DFT-LDA gives W_Ti in ordered Zr0.2Ti0.8 [C2/m, no. 12] (sublattice concentration 1/24) a mean density of states in a window of roughly ±0.4 eV centred on EF of 1.608 states/eV per atom.
r2SCAN meta-GGA gives CoIrLaO6 [P312, no. 149] an a-axis length of 5.048 Å, a cell parameter along the c axis of 5.193 Å, a ρ of 7.044 g/cm3, a mean distance to the closest neighbouring atom of 1.950 Å and a minimum interatomic distance of 1.884 Å.
HSE06 hybrid DFT predicts that a (100) film of AuCaZn3 (thickness ≈ 8 Å, Cu substituted for the outermost Au) has an electron work function of 3.50 eV.
r2SCAN meta-GGA predicts that the ordered Mn2Ga0.5Al2.5(100) surface [C2/m, no. 12] (11.8 Å slab) has a mean density of states in a window of roughly ±0.2 eV centred on EF of 0.522 states/eV per atom, a degree of spin polarisation around EF of -30.21 % and a maximum local spin moment of 4.058 μB.
DFT (PBEsol) predicts that Cl2FrK [R-3m, no. 166] has a static dielectric constant κ of 6.0.
SOGGA predicts that Ba2MoS4 [I4/mmm, no. 139] has a calculated E_gap of 0.00 eV.
r2SCAN meta-GGA gives the CMn6N2(11-20) surface [P-31m, no. 162] (7.1 Å slab) (remark: doubtful) a specific surface energy of 1.83 J m-2.
DFT (PBEsol) gives O6V2Zn [C2, no. 5] an optical transition energy (median) of 5.401 eV.
DFT (PBEsol) predicts that neutral H_i in CsCuF3 [I4/mcm, no. 140] (calculated in a cell of 30 atoms) has a mean density of states in a window of roughly ±0.4 eV centred on EF of 0.270 states/eV per atom.
PET-MAD-S 1.6 (machine-learned potential) gives Sn_Si in Cr3Si-type Mo3Si (sublattice concentration 1/8) a ΔE_sub of 1.59 eV.
r2SCAN meta-GGA predicts that a neutral Ge vacancy (site 1 of 7) in Ge7Si5 [Pm] (24-atom cell, Ge-rich) has a formation energy of 3.10 eV.
DFT (PBEsol) gives Pd_Li (3-fold site) in anticotunnite Li2O (Pd doping level: 6.25%) a net magnetic moment of the simulation cell (spin only) of 1 μB and a maximum local spin moment of 0.631 μB.